Computed values

r2SCAN+rVV10 gives the 180° (010) wall between ferroelectric domains of Pca21 orthorhombic ZrO₂ (reversed tetragonal pattern, in-register polar layers, locally Pbca, under -3% biaxial strain across the polar axis) a lav(Zr), domain interior of 2.135 angstrom, a d_mean(Zr) at the domain wall of 2.133 angstrom and an avg. Zr bond length, DW migration TS of 2.121 angstrom.